Simulation summary

| Crystal | Space group | Case | Theory | Result |
|---|---|---|---|---|
| K2TiF6 | P-3m1 | - | r²SCAN | formation enthalpy -3.5 eV atom⁻¹ |
| LaRuSi3 | I4mm | - | PBEsol | isochoric thermal pressure coefficient γV at room temperature calculated with PBEsol 3.15 MPa/K |
| LiCaAl | Pnma | - | r²SCAN | average volume per atom 23 Å³/atom |
| tetragonal NiGa₂Se₄ | I4/m, #87 | - | r2SCAN+rVV10 | static relative permittivity 12 |
| cubic PdSbAs | P2₁3, #198 | - | r²SCAN | solar absorptance αs (flat surface) 41 %; −Re(ε)/Im(ε) at a wavelength of 800 nm 0.00; R(800 nm) 60 %; T_vis (daylight, 10 nm thick film) 13 %; polarization contrast in reflectance at 800 nm 0 points |
| MgGeAs | Imm2 | - | PBEsol | formation enthalpy -0.1 eV atom⁻¹ |
| inverse spinel MgGa₂O₄ | Imma, #74 | - | a calculation of effective masses (r2SCAN on HSE06's structure, without spin-orbit coupling) | smallest principal effective mass of holes 0.76 m_e; highest hole effective mass in any crystal direction 16.41 m_e; splitting between the top two valence bands at the VBM 0.15 eV; smallest vertical gap to the next band up among states near the conduction band edge 2.60 eV; smallest energy separation to the next band among states near the valence band maximum 0.07 eV |
| δ-AlO(OH) | Pmn2₁, #31 | - | r²SCAN | total magnetic moment per atom 0.0 μ_B/atom |
| CsLuGeO4 | Pna21 | - | r²SCAN | average volume per atom 21 Å³/atom |
| tetragonal Ba₄Sb₂O | I4mm, #107 | - | r²SCAN | crystal density 5.23 g cm⁻³; decomposition energy (negative if stable) -60 meV atom⁻¹; E_coh 4.09 eV atom⁻¹ |
| Li4ScTeBr5 | C2/m | - | HSE06 | calculated Eg (direct) 2.85 eV; crystal density 3.65 g cm⁻³ |
| orthorhombic TlCuTe | Pnma, #62 | temperature: 300, doping: 20 | r²SCAN | calculated signed energy gap Eg including SOC (negative for overlapping bands) 0.11 eV |
| rhombohedral ScGeS₃ | R3̄, #148 | - | rev-vdW-DF2 | crystal density 3.27 g cm⁻³ |
| hexagonal Sb₂Si₃O₉ | P6₃/m, #176 | - | r2SCAN+rVV10 | formation enthalpy -2.5 eV atom⁻¹ |
| AgCrSe2 | R3m | - | r²SCAN | electron band mass 0.52 m_e |
| monoclinic V₃H | C2/m, #12 | - | r²SCAN | crystal density 6.01 g cm⁻³; decomposition energy (negative if stable) 40 meV atom⁻¹; E_coh 4.19 eV atom⁻¹; electronic density of states at the Fermi level N(EF) 1.01 per eV per atom |